First-principles data

formula	space group	case	functional	remark	ΔHf [eV/atom]
Bi2BrI3Cl2	-	sheet	MS2	doubtful: it includes the strain energy of another functional's geometry	-0.8
TiPtSi	Pnma	-	PET-MAD-S 1.6+D3(BJ) (machine-learned potential)	-	-1.1